Calculated properties

At the RPBE on rescaled rev-vdW-DF2 geometries level, F in place of one Si atom 0.7 Å below the Si/Ti-terminated TiSi(210) surface (axes b < c < a, F relaxes off the site) (remark: the same calculation in rev-vdW-DF2 missed its lab check on pure metals) shows a formation energy of substitutional F on the Si site relative to HF(g) − 1/2 H2(g) and Si(s) of 0.73 eV and an energy change on moving the impurity to this site from an equivalent site 5.0 Å below the surface of -1.04 eV.
At the BEEF-vdW on rescaled rev-vdW-DF2 geometries level, a single substitutional Zn impurity in the surface plane of Cu(111) (remark: the same calculation in rev-vdW-DF2 missed its lab check on pure metals) shows a ΔE_sub (Zn from Zn(s), Cu to Cu(s)) of -0.42 eV and an energy change on moving the impurity to this site from an equivalent site 4.1 Å below the surface of -0.21 eV.